DFT results

When the Ba2PrRuO6(1 0 0) surface in C2/m is calculated with band alignment (HSE06, as a correction to r2SCAN+rVV10) (remark: from the mean of two faces 1.0 eV apart; about 1.5 eV less on a face of like energy; 4f levels left out), the HSE06 CBO vs. InP at the lowest-energy facet is 1.63 eV.
We ran band alignment (HSE06, as a correction to r2SCAN+U+rVV10) on the (10-10) surface of hexagonal SrNiO3 in P63/mmc (remark: the crystal distorts in a learned potential) and found that its HSE06 CBO vs. InP at the lowest-energy facet is 1.65 eV and its E_v(InP) − E_v (HSE06, lowest-energy facet) is -0.04 eV.
We ran band alignment (HSE06, as a correction to r2SCAN+rVV10) on the (010) surface of ZnBeSi2N4 in Pc (against: InP) and found that its HSE06 CBO vs. InP at the lowest-energy facet is 2.88 eV, its E_v(InP) − E_v (HSE06, lowest-energy facet) is 1.63 eV and its minimum band offset relative to InP (HSE06) is 1.63 eV.